crystal, symmetry, case, theory, density of states at the Fermi level [states/eV per atom]
TaSnSe4, P2/m, +3% uniaxial strain along [001], DFT (r2SCAN), 0.473
titanium mononitride, No. 194, -, vdW-DF-cx, 0.575